Al1 Ba4 Cu1 Sb4 (I222, No. 23) | r2SCAN+rVV10 | net spin moment 0.00 μB/atom
Fe22 Ni7 O40 (C2, No. 5) | r2SCAN+U | maximum local magnetic moment 3.96 μ_B | magnetization 0.38 T | energy gain of the FM state over the most stable alternative spin configuration -226 meV per magnetic atom
Ge1 O5 W1 (I4/mmm, No. 139) | r2SCAN+rVV10 | V/N 14.3 Å^3/atom
CuAlN (I-42d) | DFT (r2SCAN) | formation enthalpy -0.17 eV atom⁻¹
Ba2NiAlN3 (C2/m) | DFT (r2SCAN) | V/N 17.3 Å^3/atom
Fe2 In1 Zr2 (Cmmm, No. 65), (130) surface | DFT (r2SCAN) | surface energy 1.58 J/m^2
As3 Fe2 Ta1 (Pmn21, No. 31) | r2SCAN+rVV10 | V/N 15.1 Å^3/atom
C2 N1 Nb3 (P63/mmc, No. 194) | DFT (r2SCAN) | V/N 11.2 Å^3/atom
NiCoScF7 (C2/m) | r2SCAN+U | maximum local magnetic moment 2.64 μ_B | magnetization 0.00 T | energy gain of the FM state over the most stable alternative spin configuration -5 meV per magnetic atom
Mo2 N4 Zn3 (P3m1, No. 156) | DFT (r2SCAN) | D_calc 7.44 g cm⁻³ | energy relative to competing phases 19 meV per atom | E_coh per atom 4.24 eV atom⁻¹ | total density of states (TDOS) at E_F 0.10 per eV per atom
Mg1 Se1 (P-43m, No. 215) | r2SCAN+rVV10 | calculated band gap E_g 3.31 eV [measured: Mg1 Se1 (zinc blende, F-43m): band gap = 4.05 eV (300 K)]
Ta4N (C2/m) | DFT (r2SCAN) | V/N 15.5 Å^3/atom
Heusler Rh2MnSi, (110) surface | DFT (r2SCAN) | work function 4.70 eV
Au3 Os5 Ta24 (C222, No. 21), (011) surface | DFT (r2SCAN) | surface energy 3.16 J/m^2
Ga1 In1 S1 (P3m1, No. 156) | r2SCAN+rVV10 | D_calc 4.80 g cm⁻³ | energy relative to competing phases 126 meV per atom | E_coh per atom 3.31 eV atom⁻¹ | total density of states (TDOS) at E_F 0.29 per eV per atom
K2 S5 V2 (C2/c, No. 15), u: 7.0, double counting: following, bands: r2scan, kelvin: 600 | r2SCAN+DMFT at 600 K with U = 7 eV, paramagnetic | band gap of the paramagnetic state from DMFT 0.0 eV | largest long-lived local moment along one axis in paramagnetic DMFT 0.85 μ_B | largest equal-time local moment ⟨m_z²⟩^(1/2) from dynamical mean-field theory (DMFT) 1.84 μ_B
Fe1 Sc1 (Pmc21, No. 26) | DFT (r2SCAN) | V/N 17.1 Å^3/atom
C1 Cr1 Mn1 Ti1 (P4/nmm, No. 129), double counting: fixed, bands: r2scan, kelvin: 600 | r2SCAN+DMFT at 600 K with a fixed double counting, paramagnetic | band gap of the paramagnetic state from DMFT 0.0 eV | largest long-lived local moment along one axis in paramagnetic DMFT 1.76 μ_B | largest equal-time local moment ⟨m_z²⟩^(1/2) from dynamical mean-field theory (DMFT) 2.68 μ_B
TaVNi4 (P4/mmm) | DFT (r2SCAN) | D_calc 10.64 g cm⁻³ | energy relative to competing phases 59 meV per atom | E_coh per atom 5.44 eV atom⁻¹ | total density of states (TDOS) at E_F 0.44 per eV per atom
PbBiTe3 (R-3) | r2SCAN+rVV10 | K_0 25 GPa
O13 Y2 Zr5 (P1, No. 1) | DFT (r2SCAN) | D_calc 5.81 g cm⁻³ | energy relative to competing phases 7 meV per atom | E_coh per atom 7.48 eV atom⁻¹
Fe6 Mn2 Ta1 (I41/amd, No. 141) | r2SCAN, by a search for non-collinear orders | total magnetization from a noncollinear calculation 19.46 μB per formula unit
O5 Ti1 Zn3 (Pmn21, No. 31) | DFT (r2SCAN) | formation enthalpy -2.18 eV atom⁻¹
Be1 Cd2 O3 (Cmc21, No. 36) | hybrid DFT (HSE06) | calculated band gap E_g 2.20 eV
B1 O3 Sc1 (P-1, No. 2) | DFT (r2SCAN) | net spin moment 0.00 μB/atom
YNb3C3 (P-31m) | DFT (r2SCAN) | V/N 13.8 Å^3/atom
TiCr2AlC2 (P63/mmc) | DFT (r2SCAN) | formation enthalpy -0.43 eV atom⁻¹
GeIr2O7 (C2221) | r2SCAN+rVV10 | maximum local magnetic moment 0.56 μ_B | magnetization 0.00 T | absolute spin polarisation at the Fermi level 0.00 %
Co1 O6 Sn1 W1 (Pbcn, No. 60) | r2SCAN+U+rVV10 | calculated band gap E_g 3.02 eV
Mn1 N5 Zr3 (Cm, No. 8) | DFT (r2SCAN) | formation enthalpy -1.38 eV atom⁻¹
Fe4 Ge4 Nb4 Ta1 (I4/m, No. 87) | DFT (r2SCAN) | V/N 15.1 Å^3/atom
Bi3 La1 O6 (P2/c, No. 13) | r2SCAN+rVV10 | calculated band gap E_g 1.49 eV